Computed values

β-Si3N4(0001) with 6.0 NH2 and 6.0 NH per nm², band of the symmetric N-H stretch of NH2 bonded to Si (2 modes per cell) at the reacting site after the step N-H* + Hf(NMe2)4 → N-Hf(NMe2)3* + HNMe2, 1.5 nm² cell by DFT (PBEsol) (remark: such values missed their lab check in r2SCAN+rVV10; the product may have lower forms) -> intensity-weighted centroid of the harmonic frequencies 3394 1/cm